We ran DFT-PBEsol on Ru3Co6Cu5 (P3m1) (-1% uniaxial strain along [0001]) and found that its density of states within about 0.4 eV of the Fermi energy is 0.985 states/eV per atom, its spin polarisation in the vicinity of the Fermi level is -20.64 %, its max. atomic spin moment ms is 1.594 μB, its strain energy per atom is 1.190 meV/atom and its uniaxial stress σ (positive in tension) is -3.168 GPa.
We ran DFT-PBE on monoclinic NbHf5C6 (C2/m, #12) (biaxial ε∥ = +1%, (001) plane) and found that its density of states within about 0.4 eV of the Fermi energy is 0.187 states/eV per atom, its strain energy per atom is 4.125 meV/atom and its average in-plane normal stress (+ tensile, − compressive) is 5.369 GPa.
When Ta3WS8 (Imm2) (-1.2% biaxial strain in the (010) plane) is calculated with DFT (LDA), the density of states within about 0.4 eV of the Fermi energy is 0.501 states/eV per atom, the strain energy per atom is 4.469 meV/atom and the average in-plane normal stress (+ tensile, − compressive) is -3.627 GPa.
We ran DFT-PBEsol on HfZr3Mo2N6 (P-3m1) and found that its density of states within about 0.4 eV of the Fermi energy is 0.419 states/eV per atom.